First-principles data

We ran DFT-HSE06 on La-site Hf (8-fold site) in CuLa₄O₇ (C2/m, monoclinic) (1 of 12 replaced) and found that its substitution energy is -0.35 eV. When the (100) face of okayamalite (Ca₂B₂SiO₇) (7.1 Å slab) is calculated with DFT-HSE06, the electron affinity is 1.01 eV. We ran PBEsol+D3(BJ) on the (010) face of AuLaSrSTe₂ (Cmcm, orthorhombic) (21.6 Å slab) and found that its electron affinity is 2.73 eV. When Pt₄Zr₄Si₃Ge (Pm, monoclinic) is calculated with DFT-PBEsol, the volume is 16.3 Å³/atom. We ran MS0 on Nb₃C (Pmmn, orthorhombic) (remark: doubtful: it includes the strain energy of another functional's geometry) and found that its energy of formation is -0.30 eV/atom. We ran DFT-HSE06 on GaRu₆Ge (P6̄m2, hexagonal) (remark: doubtful: the cell and its end members may not have kept one structure) and found that its energy of mixing from Ru3Ge and Ru3Ga in the P63/mmc structure is -1.758 meV/atom. When a neutral Ge vacancy in SrCoRuGe2 (I-4m2) (25-atom cell) is calculated with BEEF-vdW, the density of states within about 0.4 eV of the Fermi level is 0.605 states/eV per atom. We ran TM on Ti-site Sn in Ti₂C (I4₁/amd, tetragonal) (1 of 16 replaced) (remark: doubtful: it includes the strain energy of another functional's geometry) and found that its substitution energy is 2.13 eV. When In-site Ga (site 1 of 4) in a sheet of In₄Se₃S (doped with 12.5% gallium) is calculated with HSEsol+SOC, the calculated widest gap near the Fermi level is 2.248 eV and the calculated gap between filled and empty levels is 2.248 eV. When Zn-site Al (site 2 of 5) in Zn₅Cd₂Te₇ (P1, triclinic) (1 of 10 replaced) is calculated with PET-OMat-S (machine-learned potential), the substitution energy is 0.55 eV. When a film, in (100) orientation, of PtCoSr₂O₆ (approximately 8 Å thick, with S on the outermost O sites) is calculated with DFT-HSE06, the largest spin moment on one atom is 2.761 μB. We ran r2SCAN+SOC on the (001) face of PtMoTi₃ (Cmcm, orthorhombic) (6.6 Å slab) (remark: doubtful: it includes the strain energy of another functional's geometry) and found that its surface energy is 2.31 J/m2. We ran r2SCAN+SOC on Rh-site Au in Ga₂RhRu (P4/mmm, tetragonal) (1 of 8 replaced) and found that its density of states within about 0.4 eV of the Fermi level is 0.302 states/eV per atom. We ran DFT-r2SCAN on the (100) surface of GaAl4As5 (I-4m2) (4.0 Å film) and found that its surface energy is 0.67 J/m2. We ran DFT-r2SCAN on the (001) face of Pd₂Te (I4/mmm, tetragonal) (4.1 Å slab) and found that its mean distance to the nearest neighbour is 2.722 Å, its distance between the film's outermost nuclei is 2.643 Å and its shortest distance between two atoms is 2.643 Å. When a neutral In vacancy (site 2 of 2) in In₂YKI₆ (R3, rhombohedral) (pure-element reservoirs, 30-atom supercell) is calculated with WC (remark: doubtful: it includes the strain energy of another functional's geometry), the defect formation energy is 1.35 eV.